CsNaPo (space group P4/nmm) / PBEsol / enthalpy of formation -0.89 eV/atom
AsCa2CdSb (space group Cmc21, No. 36) / r²SCAN / enthalpy of formation -1.04 eV/atom
ordered Ge0.75Si0.25C (space group Cm, No. 8) / r²SCAN (remark: doubtful: it includes the strain energy of another functional's geometry) / enthalpy of formation 0.67 eV/atom
AgCo2Cu (space group R3m, No. 160) / HSE06 (remark: doubtful: it includes the strain energy of another functional's geometry) / enthalpy of formation 0.15 eV/atom
CsPbInCl6 (space group P312) / PBEsol / enthalpy of formation -1.41 eV/atom
Ti2TaNbC3 (space group R3m) / r2SCAN+SOC (remark: doubtful: it includes the strain energy of another functional's geometry) / enthalpy of formation -0.83 eV/atom
RaI4 (space group P-1) / SCAN+rVV10 (remark: doubtful: it includes the strain energy of another functional's geometry) / enthalpy of formation -1.49 eV/atom
Ga6S6Te2Se (space group C2/m) / PET-MAD-S 1.6 (machine-learned potential) (remark: doubtful: it includes the strain energy of another functional's geometry) / enthalpy of formation -0.53 eV/atom
B3C5Hf8 (space group I4/mmm, No. 139) / PBEsol / enthalpy of formation -0.79 eV/atom
C2CrV2 (space group Cmc21, No. 36) / PET-OMat-S (machine-learned potential) / enthalpy of formation -0.38 eV/atom
majindeite (Mg2Mo3O8) / WC (remark: doubtful: it includes the strain energy of another functional's geometry) / enthalpy of formation -2.32 eV/atom
In3La4 (space group R-3, No. 148) / LDA (remark: doubtful: it includes the strain energy of another functional's geometry) / enthalpy of formation -0.45 eV/atom
Mo2Ta5 (space group R-3m, No. 166) / HSE06 / enthalpy of formation -0.14 eV/atom
GaRu4Y4 (space group C2/m, No. 12) / mBEEF (remark: doubtful: it includes the strain energy of another functional's geometry) / enthalpy of formation -0.44 eV/atom
Pd6AgAlGa (space group Fmm2) / optB88-vdW (remark: doubtful: it includes the strain energy of another functional's geometry) / enthalpy of formation -0.45 eV/atom
Au2Cu7Ti (space group C2/m, No. 12) / r²SCAN / enthalpy of formation -0.07 eV/atom
Cl3InK (space group R3, No. 146) / LDA / enthalpy of formation -1.61 eV/atom
LiO3Ru (space group R-3c, No. 167) / MACE-MPA-0 (machine-learned potential) / enthalpy of formation -1.41 eV/atom
CaLa5 (space group P4/mmm) / r2SCAN+SOC (remark: doubtful: it includes the strain energy of another functional's geometry) / enthalpy of formation 0.02 eV/atom
Ag2Al3CuY3 (space group P-62m, No. 189) / PET-MAD-S 1.6 (machine-learned potential) / enthalpy of formation -0.49 eV/atom
RhCu8 (space group I4/mmm) / PBEsol / enthalpy of formation 0.02 eV/atom
S5TaTeZr2 (space group Cm, No. 8) / rev-vdW-DF2 (remark: doubtful: it includes the strain energy of another functional's geometry) / enthalpy of formation -1.43 eV/atom
Cl6CsRe (space group R-3, No. 148) / PET-OMat-S (machine-learned potential) / enthalpy of formation -1.21 eV/atom
GeHf (space group Cmcm, No. 63) / r²SCAN / enthalpy of formation -0.67 eV/atom
Pd3Sn (space group I4/mmm) / PBEsol / enthalpy of formation -0.52 eV/atom
AgCo (space group P-3m1, No. 164) / PBEsol / enthalpy of formation 0.25 eV/atom
BiCa2F (space group P21/c, No. 14) / PBEsol / enthalpy of formation -2.04 eV/atom
CoO5SrTe (space group C2/c, No. 15) / HSE06 / enthalpy of formation -1.77 eV/atom
AgHfNb (space group P4/nmm, No. 129) / OFR2 (remark: doubtful: it includes the strain energy of another functional's geometry) / enthalpy of formation -0.09 eV/atom
BeP2Rb4 (space group R-3m, No. 166) / PBEsol / enthalpy of formation -0.34 eV/atom
Hf4STe9Zr (space group Cm, No. 8), two-dimensional crystal, 1 layer thick / rVV10 / enthalpy of formation -0.75 eV/atom
PdPt2Se2Te4 (space group Cm, No. 8) / rVV10 / enthalpy of formation -0.32 eV/atom